DFT results

Al$_{5}$Mn$_{8}$Ti$_{3}$ in I4/mmm
functional: r²SCAN
ΔH$_{f}$: -0.32 eV per atom

PtRaI$_{6}$ in P4$_{2}$/m
functional: r²SCAN+rVV10
ΔH$_{f}$: -0.85 eV per atom

Pt$_{2}$KP in P4/nmm
functional: r²SCAN
ΔH$_{f}$: -0.53 eV per atom

Ba$_{3}$Ni$_{2}$O$_{12}$P$_{2}$ in R-3m
functional: r²SCAN+U
ΔH$_{f}$: -2.43 eV per atom

K4CuF5 in R-3m
functional: r²SCAN+rVV10
ΔH$_{f}$: -2.61 eV per atom

IrOs$_{3}$ in P6$_{3}$/mmc
functional: PBE
ΔH$_{f}$: -0.01 eV per atom

Cs$_{2}$NaCoC$_{6}$N$_{6}$ in Fm-3m
functional: r²SCAN
ΔH$_{f}$: -0.24 eV per atom

Cu$_{2}$PbO$_{4}$ in I4$_{1}$/a
functional: r²SCAN
ΔH$_{f}$: -0.85 eV per atom

In$_{3}$Au$_{2}$AgLu$_{3}$ in P-62m
functional: r²SCAN
ΔH$_{f}$: -0.69 eV per atom

telluronevskite (Bi$_{3}$TeSe$_{2}$)
functional: r²SCAN+D4
ΔH$_{f}$: -0.32 eV per atom

CsCrCl3 in C2/c
functional: PBE
ΔH$_{f}$: -1.46 eV per atom

Cu2ZnSiSe4 in I-4
functional: PBE
ΔH$_{f}$: -0.40 eV per atom

MnCuRb$_{2}$F$_{6}$ in I4/mmm
functional: r²SCAN+U
ΔH$_{f}$: -2.69 eV per atom

LaIr2As2 in P4/nmm
functional: r²SCAN
ΔH$_{f}$: -0.89 eV per atom

Sb$_{2}$O$_{5}$ in C2/c
functional: r²SCAN
ΔH$_{f}$: -1.42 eV per atom
measured: formation enthalpy -230 kcal/mol (291 K)

NpAsS in P4/nmm
functional: r²SCAN
ΔH$_{f}$: -1.61 eV per atom